Computed values

[HSE06+D3] TiS2 (space group R-3m): calculated least direct gap = 1.07 eV, density = 3.14 g/cm³, energy above competing phases = 45 meV/atom [lab value: TiS2 (hexagonal, P-3m1): density 3.22 g/cm³]
[DFT-r2SCAN] Ba3O (space group Cmme), (001) surface: work function = 2.42 eV
[r2SCAN, harmonic] Al5 La1 (space group P6/mmm): lowest optical phonon at Γ (negative if imaginary) by r2SCAN = 95 cm⁻¹, highest phonon at Γ without the LO shift by r2SCAN = 374 cm⁻¹, lowest phonon among the waves that double the cell (negative if imaginary) by r2SCAN = -19 cm⁻¹, most imaginary phonon (negative, or 0 if there is none) by r2SCAN = -19 cm⁻¹, top of the phonon spectrum by r2SCAN = 409 cm⁻¹
[DFT-r2SCAN] Al6 Ca1 Fe6 (space group Immm): net magnetic moment = 0.91 μB per atom
[r2SCAN+rVV10] stannite-type Cu2HgGeTe4: formation energy = -0.12 eV per atom
[DFT-r2SCAN] Cu3VTe2Se2 (space group Cmm2), (021) surface (remark: may be polar): surface energy = 0.58 J/m²
[RPBE] As1 Ni2 (space group Cmc21): adsorption energy of H by RPBE = -0.46 eV
[evGW0 from r2SCAN] In2 Se2 Sr1 Te2 (space group Cccm): least direct gap by evGW0 = 3.05 eV
[DFT-HSE06] sulvanite-type copper tantalum telluride: calculated least direct gap = 1.29 eV, calculated band gap with spin-orbit coupling = 0.53 eV
[r2SCANh] Sr24TiGe7O40 (space group Imm2): net magnetic moment = 0.00 μB per atom
[DFT-r2SCAN] Al1 Co3(331) surface (space group Fm-3m): surface energy = 2.39 J/m²
[r2SCAN+rVV10] In1 Ir1 O4(11-1) surface (space group P2/c): work function = 5.77 eV